Compound & Space group & Case & Functional & Remark & Result & measured \\
\hline
Fe3ErGe2 & P6_3/mmc, No. 194 & - & r²SCAN & - & K0 114 GPa & - \\
SnAlV6 & Pm-3, No. 200 & - & r²SCAN & - & ρ 6.22 g/cm^3; ΔE vs. competing phases 59 meV per atom; cohesive energy per atom 4.51 eV atom⁻¹; electronic density of states at the Fermi level N(EF) 0.81 per eV per atom & - \\
Cu2SiSe2S & Cmc2_1, No. 36 & - & the study of doping limits (r2SCAN, against HSE06's band edges) & - & n-type dopability limit below the conduction-band minimum (CBM) 1.041 eV; p-type pinning energy relative to the VBM -0.50 eV & - \\
rock-salt ZnSe & - & - & r2SCAN+rVV10 & - & modulus of rigidity 43 GPa; elastic modulus 111 GPa & ZnSe (F-43m): shear modulus = 29 GPa (polycrystal, 298 K); ZnSe (zincblende, F-43m): Young's modulus = 67 GPa \\
CoMn3Si4 & R3, No. 146 & - & r²SCAN & - & calculated electronic band gap 0.00 eV & - \\
ThCo2Sn2 & P4/nmm & - & r²SCAN & - & formation enthalpy -0.26 eV atom⁻¹ & - \\
Hf7Sr2O16 & R-3, No. 148 & - & r²SCAN & - & orientationally averaged coefficient of linear thermal expansion αL at 300 K from fully quasiharmonic r²SCAN calculations 7.1 ×10⁻⁶ K⁻¹; fraction of the positive contribution to thermal expansion canceled by modes with negative Grüneisen parameters at 300 K (r2SCAN) 0.00 % & - \\
Al4ZnNi2Hf & I4/mmm, No. 139 & - & r²SCAN & - & K0 133 GPa & - \\
YFe6Ga6 & Immm & (001) surface & r²SCAN & - & surface energy per unit area 1.66 J/m2 & - \\
TiZnK2O4(100) surface & Pca2_1, No. 29 & - & r²SCAN & perhaps lowered by a distortion & surface energy per unit area 0.69 J/m2 & - \\
La2MoN3 & Immm & neutral N vacancy & r²SCAN & - & change in net magnetic moment per vacancy 1.6 Bohr magnetons & - \\
Ti2ZrPb3O9 & Pmm2, No. 25 & Sb_Ti & the study of a defect (r2SCAN, along one configuration coordinate) & - & FWHM of the defect emission band at 300 K 0.67 eV; Huang–Rhys parameter S of the defect center 16.5 & - \\